Simulation summary

At the DFT (r2SCAN) level, the 10 O atoms (those within 4 Å of the defect) at an O vacancy holding one H (charge +1; as H on metal; the missing O was bonded to 1 Ga and 3 Zn; nearest metals Zn at 1.7 Å, Zn at 2.1 Å, Zn at 2.2 Å, Ga at 3.0 Å and Zn at 3.4 Å) in amorphous Ga-Zn oxide (Ga:Zn = 1:5) (remark: not checked against measurements; a learned potential made the glass; without the cell's charged background, about 0.2 eV higher per unit of positive charge) shows a mean initial-state ΔEB(O 1s) relative to the same atoms with no defect of 0.02 eV.
According to LAK on r2SCAN geometries, a Ga atom (bonded to 4 O; 3.79 Å from the defect) at interstitial H (charge +1; as a hydroxyl; nearest metals Ga at 2.5 Å, In at 2.7 Å, Ga at 2.9 Å, In at 3.1 Å and Zn at 3.1 Å) in a-InGaZnO4 (cooling rate 3 K/ps) (remark: such values missed their lab check; a learned potential made the glass) has a ⁷¹Ga QCC (C_Q) of 17.7 MHz.
At the LAK on r2SCAN geometries level, an H atom (neighbours Zn at 1.73 Å (which has 4 O), In at 2.03 Å (5 O); nearest O at 2.66 and 2.68 Å) at an O vacancy holding one H (charge 0; as H on metal; the missing O was bonded to 3 In and 1 Zn; nearest metals Zn at 2.3 Å, In at 2.3 Å, In at 2.3 Å, In at 2.6 Å and In at 3.0 Å) in amorphous mixed oxide of indium, gallium and zinc in the atomic proportions 1:3:6 (remark: a learned potential made the glass; it may ionize in a larger cell; this form is never the stable one in HSE06) shows an atomic s spin population ρs in the PAW sphere of 0.016 electrons.
At the r2SCAN ΔSCF level, an O atom (bonded to 3 Hf at 1.97 to 2.78 Å; 3.0 Å from the defect's centre; 4.5 Å into the monoclinic HfO2(010) from the electrode's outer plane) at interstitial O (4.1 Å into the monoclinic HfO2(010) from the electrode's outer plane) in a stack of TiN(001)/monoclinic HfO2(010)/TiN(001) capacitor (remark: atoms' shifts narrowly missed their lab check; one small model of the interface; the stack has a lower, rebuilt form; includes a wider rearrangement of the stack; atoms move off their sites) shows an O 1s core-level shift (CLS) referenced to the same atom in the defect-free cell of -0.79 eV.
At the PBE0-D3(BJ)/SMD//B3LYP-D4 level, the solution-phase reaction H2O2 + Zn(OH)(SeH)(H2O)2 → H2O + Zn(OH)(OSeH)(H2O)2 (solvent: water) (1 M undissociated species in pure water, implicit solvent only) (remark: checked against only a few measurements) shows a reaction free energy at 25 °C of -144.6 kJ mol⁻¹.
At the rev-vdW-DF2 level, the band of the Si-O stretch of OH bonded to Si (mixed with the motion of the slab's own bonds; the higher in wavenumber of 2 such; 2 modes per cell) at the reacting site after the step O-Hf(C5H5)(OH)2* + H2O → O-Hf(OH)3* + CpH (earlier: HfCp(NMe2)3 binds at O-H and loses NMe2 as HNMe2, then H2O replaces the grafted group's NMe2 with OH, releasing HNMe2 (twice)) on Q³ α-cristobalite SiO2(101) surface (4.9 SiOH nm⁻²) (cell area 1.6 nm²) (remark: not checked against measurements; the product may have lower forms) shows an infrared band strength per cell for out-of-plane polarisation of 81 km/mol.
According to r2SCAN ΔSCF on r2SCAN+rVV10 geometries, a surface Hf atom (bonded to 6 O, and to N of the adsorbate; 1.8 Å below the adsorbate-free surface's top heavy atom) beside intact adsorbed MeNH2 on OH-terminated m-HfO2(-111) (terminal OH: 2.3 nm⁻², bridging OH: 2.3 nm⁻²) (0.76 nm⁻² coverage) (remark: its lab check passed, but had no case like this; less sure for a transition metal in a compound) has a Hf 4f7/2 core-level shift with respect to the substrate line of 0.08 eV, a Hf 4f7/2 core-level shift excluding final-state screening, relative to the same line of the substrate of 0.02 eV and a final-state relaxation term in BE(Hf 4f7/2) − BE(substrate Hf 4f7/2) of 0.06 eV.
According to r2SCAN+rVV10, Ca/Ge co-substituted GaN in the layered hexagonal phase, kept flat, with cation-site fractions of 12.5% and 12.5%, respectively (zero stress, one Ga36Ca6Ge6N48 special quasirandom structure (SQS)) (remark: not checked against measurements) has an a-axis lattice parameter of 3.398 Å and a lattice parameter c of 4.629 Å.
According to DFT (r2SCAN), an excess W atom in non-crystalline GeSe (charge state q = +5, lowest-energy site per supercell, averaged over supercells) (remark: a learned potential made the glass) has a Bader charge of W of 1.04 e and a net spin moment of 1 μ_B.
At the rev-vdW-DF2 level, Al(CH3CH(CH2)CH3)3 adsorbed on Al/Ni-terminated NiAl(110) precovered with 1.8 CH2CHCH2 per nm² (1.64 nm² cell) shows a net charge of the adsorbed species by Bader analysis of -0.27 e, an adsorbate-induced work function change of 0.06 eV and a harmonic ν_max of the adsorbate of 3001 1/cm.
At the one-shot HSE06 on r2SCAN+rVV10 orbitals and geometries level, an unsupported 6-cation-layer ZrO2 (-111) slab cleaved from the monoclinic P21/c phase (clean surfaces, 2 Sm substituting for Zr and 1 O vacancy per 44 Å² cell, dopants in the surface cation layer) (remark: not checked against measurements) shows an energy of solution of Sm from cubic bixbyite Sm2O3, releasing monoclinic ZrO2 of -0.423 eV per Sm.
According to hybrid DFT (HSE06), Ti on In's site in InAlP2 (P-4m2) (with the pure elements as reservoirs) (remark: a hybrid suits this metal reservoir poorly; not checked against measurements) has a defect formation energy E^f for a mid-gap Fermi level of -0.39 eV, a favoured charge state with the Fermi energy at the middle of the band gap of 0.00 e, an E_form at the VBM (q = +1) of -1.01 eV, an E_form at the VBM (q = 0) of -0.39 eV and an E_form at the VBM (q = -1) of 1.41 eV.
According to rev-vdW-DF2, the Si-terminated C49-TiSi2(021) surface with one Si atom 5.4 Å below it replaced by Sc (setting with a < c < b) (remark: the real surface would probably be partly covered by its own adatoms) has a height of the scandium atom over the uppermost atoms of the pristine surface of -5.68 Å, an off-centre displacement of the scandium atom of 0.66 Å, a shortest Sc–Si distance of 2.69 Å, a shortest Sc–Ti distance of 2.70 Å, a Bader charge on Sc of 1.07 e and a greatest distance moved by a host atom of 0.27 Å.
At the hybrid DFT (HSE06) level, P on Si's site near the interface of SiO2 on Si0.75Ge0.25(001) strained to Si (1.1 Å from interface 1 in a-SiO2, coordinated by 4 O) (remark: one site in one model; a metastable level; this method missed its lab check; includes rebonding) shows a defect transition level above the valence band of Si0.75Ge0.25 for charge 0 → -1, without lattice relaxation after the transition of 0.47 eV, a reorganisation energy released in charge state -1 after vertical charge transition from 0 of 0.37 eV and a configuration coordinate displacement ΔQ for the 0/-1 transition of 3.1 amu^½ Å.
At the r2SCAN+rVV10 level, the band of the antisymmetric C-H stretch of CH3 bonded to Si (6 modes per cell) at the reacting site before the step SiMe3* → SiMe2* + Me* (earlier: SiMe3(NMe2) dissociates at its bond to NMe2) on pristine Ir(111) slab (cell area 1.0 nm²) (remark: not checked against measurements) shows an infrared band strength per cell for out-of-plane polarisation of 24 km/mol.
At the ωB97X-D3(BJ) level, an intermediate of the gas-phase ligand exchange Cu(hfac)(cod) + BH3 → CuH(cod) + BH2OC(CF3)(CHC(CF3)(O)) (singlet, with both the old and the new bonds; cod: 1,5-cyclooctadiene, hfac: hexafluoroacetylacetonate) shows an entropy with respect to the infinitely separated reactants (298 K, 1 bar) of -153.0 J/(mol K), a length of the additional Cu-B bond between the two reactants of 2.30 Å, a Mayer bond order (MBO) of the additional Cu–B bond linking the reactants of 0.28 and a Σq_Hirshfeld (atoms of reactant 1) of 0.33 e.
According to rev-vdW-DF2, C2H5SH* on clean ZrN(100) (non-dissociative adsorption, θ = 0.73 nm⁻²) has a shortest S(adsorbate)-Zr(surface) bond length of 2.81 Å.
According to DD-RSH-CAM, Ta on the Ga site (TaGa) in Ga7AlAs8 (gallium aluminum arsenide) (F-43m, no. 216) (ordered-alloy cell, site 4a, As coordination number 4, mean interatomic distance to these As atoms 2.46 Å) (remark: spin-orbit coupling matters here, and is left out; less sure for a partly filled d or f shell; a charge may not be stable) has a (+2/+1) level relative to the valence band maximum of 0.21 eV and a (+2/+1) level's depth below the conduction band minimum of 1.50 eV.
According to ωB97X-D3(BJ), the homogeneous gas-phase protolytic reaction between Ta(CH3O)2I3 and CH3OH producing Ta(CH3O)3I2 and HI has a d(Ta–O) of the new bond in the first product of 1.86 Å, a MBO(Ta–O) for the new bond in the first product of 1.22, a Hirshfeld charge of Ta in the first product of 0.66 e, an interatomic distance R(H-I) of the newly created bond in the second product of 1.61 Å and a Mayer bond index for the H-I bond formed in the second product of 0.99.
According to r2SCAN + T-matrix and Boltzmann transport, Ga on the C site (GaC) in 3C-SiC (defect charge +1, spin moment 2 μB, concentration 1·10²⁰ cm⁻³, neglecting scattering by free electrons and holes) (remark: this method missed its lab check on dopants that give free carriers; the defect's scattering is probably a little low; leaves out scattering by the defect's spin or reorientation; rough, as its electronic state depends on the k-points) has a ⟨τph-def⁻¹⟩ at 2 THz of 1.8 ns⁻¹, a ⟨τph-def⁻¹⟩ at 3 THz of 22 ns⁻¹, a ⟨τph-def⁻¹⟩ at 4 THz of 530 ns⁻¹, a ⟨τph-def⁻¹⟩ at 6 THz of 320 ns⁻¹, a ⟨τph-def⁻¹⟩ at 8 THz of 190 ns⁻¹ and a ⟨τph-def⁻¹⟩ at 12 THz of 150 ns⁻¹.
At the PBEsol on r2SCAN geometries level, one additional Mg atom in an amorphous SiOₓ network with x = 1.75 (q = +2, midgap Fermi level, mean over the most stable site in each supercell) (remark: not checked against measurements; the glass is a bond-switching model) shows a heat of solution relative to bulk Mg of 1.30 eV and an E_sol (ref. free Mg atom) of -0.41 eV.
According to HSE06 on r2SCAN geometries, an O atom (bonded to 1 In, 1 Ga and 1 Zn; 3.45 Å from the defect) at interstitial H (charge -1; as a hydroxyl; nearest metals Ga at 2.6 Å, In at 2.7 Å, In at 2.8 Å, In at 3.0 Å and In at 3.4 Å) in amorphous mixed oxide of indium, gallium and zinc in the atomic proportions 3:2:1 (remark: such values missed their lab check; a learned potential made the glass; it may ionize in a larger cell; metals trap two of the electrons, and in HSE06 such forms are almost never as stable as charge +1) has a ¹⁷O quadrupolar coupling constant C_Q of -5.77 MHz.
According to DFT (r2SCAN), an O atom (bonded to 3 In; 2.57 Å from the defect) at an O vacancy holding two H (charge 0; as two H on metals; the missing O was bonded to 4 In; nearest metals In at 2.0 Å, In at 2.2 Å, In at 2.3 Å, In at 2.4 Å and In at 3.3 Å) in In2O3 in the amorphous state (remark: such values missed their lab check; a learned potential made the glass) has a ¹⁷O quadrupolar coupling constant C_Q of 5.87 MHz and a quadrupolar asymmetry of 0.22.
At the r2SCAN ΔSCF on r2SCAN+rVV10 geometries level, a surface In atom (bonded to 3 P, and to F of the adsorbate; 0.4 Å below the adsorbate-free surface's top heavy atom; one of 2 alike) beside reacted SF6 (split into F3S (with no bond to the surface), 2 × F (on In) and F (on P)) on bare InP(110) surface (0.68 nm⁻² coverage) (remark: its lab check passed, but had no case like this; other products may be lower) shows an In 3d5/2 core-level shift with respect to the substrate line of 0.20 eV, an In 3d5/2 core-level shift excluding final-state screening, relative to the same line of the substrate of -0.12 eV and a final-state relaxation term in BE(In 3d5/2) − BE(substrate In 3d5/2) of 0.32 eV.
At the HSE06 ΔSCF on r2SCAN+rVV10 geometries level, a C atom (in C5H7O2; bonded to H and 2 C) of reacted acetylacetone (enol) (split into C5H7O2 (on Al) and H (on O)) on clean α-Al2O3(1-102) (0.82 nm⁻² coverage) (remark: not checked against measurements; other products may be lower) shows a ΔEB(C 1s) relative to gas-phase acacH (C bonded to H and 2 C) of -0.57 eV.
According to G0W0@ωB97X-D3(BJ)//ωB97X-D3(BJ), gaseous Si(NiPr2) (name: (diisopropylamido)silicon) (remark: not checked against measurements) has a binding energy of occupied level 1, counted from the highest, with levels of like energy grouped of 6.5 eV, a binding energy of occupied level 2, counted from the highest, with levels of like energy grouped of 9.2 eV, a binding energy of occupied level 3, counted from the highest, with levels of like energy grouped of 9.7 eV, a binding energy of occupied level 4, counted from the highest, with levels of like energy grouped of 10.3 eV, a binding energy of occupied level 5, counted from the highest, with levels of like energy grouped of 12.1 eV and a binding energy of occupied level 6, counted from the highest, with levels of like energy grouped of 12.3 eV.
At the r2SCAN molecular dynamics level, one impact of a neutral 35 eV Ar atom on rearranged a-Si3N4 + F + NH system (normal incidence, aimed at a point 0.1 Å from the middle of the widest gap between the top atoms, trajectory passing 0.24 Å from H 1.7 Å below the top and 0.37 Å from N 2.5 Å below the top, slab at 0 K) (remark: the slab is thin for this impact; one trajectory, not a mean; a learned potential made the glass) shows a kinetic energy of the retained atoms at the end of the 287 fs run of 5.37 eV, a rise in the system's potential energy when the run ends at 287 fs of 12.61 eV and a cumulative energy removed by heat-bath damping at the end of the run (t = 287 fs) of 13.94 eV.
According to r2SCAN+rVV10, the reaction Si-O + CH3OH → Si-OCH3 + H-O of one molecule with one Si-O bond in OSG (SiCOH) with one methyl group per Si atom (modeled as Si22C22O33H66) (one site picked for a low-lying TS, d(Si–O) = 1.63 Å, ∠Si–O–Si = 132°, attacked Si bound to 3 O + 1 C, leaving O to 2 Si) (remark: barely checked against measurements; the glass is a bond-switching model; probably about 0.2 eV too low, to judge by coupled cluster on molecules; the highest of 2 saddles) has a relative TS energy ΔETS (w.r.t. the gas-phase reactant and guest-free glass) of 0.95 eV and an ETS − E(lowest state of the molecule beside the bond) of 1.52 eV.
At the r2SCAN on r2SCAN+rVV10 geometries level, a surface Ge atom (bonded to 3 Ge, and to Si of the adsorbate; 0.1 Å above the adsorbate-free surface's top heavy atom) beside the adsorbed product of the step Ge-H* + SiH2(NEt2)2 → Ge-SiH2(NEt2)* + HNEt2 on Ge(100)-(2×1), with one H on each dimer atom (coverage 0.78 per nm²) (remark: the product may have lower forms) shows a Q_Bader of Ge (ground state) of -0.19 e and a Bader charge on core-ionised Ge, counting the hole's positive charge of -0.62 e.
According to rev-vdW-DF2, MoCp2Cl2 adsorbed on Mo(110) precovered with 14.3 Zn per nm² (surface cell area 1.75 nm²) has a shortest adsorbate-to-substrate Cl–Zn bond distance of 2.46 Å, a longest intra-adsorbate Mo-C bond length of 2.41 Å, a max. C-C bond length (adsorbate) of 1.44 Å and a d_Mo–Cl of the adsorbed species of 2.53 Å.
At the r2SCAN+rVV10 level, the reaction Si-O + H2O → Si-OH + H-O of one molecule with one Si-O bond in TiSi2O6 in the amorphous state (at the TS for cleavage of one typical Si–O bond (length 1.61 Å, Si–O–Si angle 134°, Si center bound to 4 O, departing O to 2 Si)) (remark: a learned potential made the glass; other bonds change too; the attacked bond doesn't fully break) shows a distance of the departing oxygen atom from the attacked silicon atom of 1.81 Å, a Si(attacked)–O(molecule) distance of 2.05 Å, a separation between the incoming molecule's O and the transferred H of 2.01 Å and a distance of the transferred hydrogen atom from the leaving oxygen atom of 1.00 Å.
According to LAK on r2SCAN geometries, an O atom (bonded to 1 In, 1 Ga and 2 Zn; 2.93 Å from the defect) at an O vacancy with one H 2.1 Å away (charge -1; as H on metal; the missing O was bonded to 1 In, 1 Ga and 1 Zn; the metals nearest to the vacant site are Zn at 1.5 Å, Ga at 1.6 Å, In at 2.4 Å, Ga at 3.1 Å and Zn at 3.3 Å) in amorphous In-Ga-Zn oxide (In:Ga:Zn = 1:3:2) (remark: such values missed their lab check; a learned potential made the glass; the structure isn't a minimum in HSE06; metals trap two of the electrons, and in HSE06 such forms are almost never as stable as charge +1) has a ¹⁷O quadrupolar coupling constant C_Q of -2.19 MHz.